formula; system; method; remark; Maxwellian electron-impact ionization rate coefficient at T_e = 2 eV [m³/s]; Maxwellian electron-impact ionization rate coefficient at T_e = 3 eV [m³/s]; Maxwellian electron-impact ionization rate coefficient at T_e = 5 eV [m³/s]; Maxwellian electron-impact ionization rate coefficient at T_e = 10 eV [m³/s]
gaseous Zr(NH2)4; name: tetraamidozirconium; binary-encounter-Bethe (BEB) theory on Hartree-Fock orbitals with an ωB97M-V threshold; "not checked against measurements; Hartree-Fock's electronic state may differ from DFT's"; 5.8e-16; 4e-15; 2.3e-14; 1.1e-13
gaseous IrO2(OH); name: hydroxodioxoiridium; binary-encounter-Bethe (BEB) theory on Hartree-Fock orbitals with an ωB97M-V threshold; "not checked against measurements; its ionization threshold is unsure; Hartree-Fock's electronic state may differ from DFT's"; 7.3e-17; 7.8e-16; 6.6e-15; 4.3e-14
gaseous WBr6; name: tungsten hexabromide; binary-encounter-Bethe (BEB) theory on Hartree-Fock orbitals with an ωB97M-V threshold; "not checked against measurements; Hartree-Fock's electronic state may differ from DFT's"; 8.1e-16; 6.8e-15; 4.3e-14; 2.1e-13
gaseous GaF(NH2); name: amidofluorogallium; binary-encounter-Bethe (BEB) theory on Hartree-Fock orbitals with an ωB97M-V threshold; not checked against measurements; 1.5e-16; 1.2e-15; 7.2e-15; 3.8e-14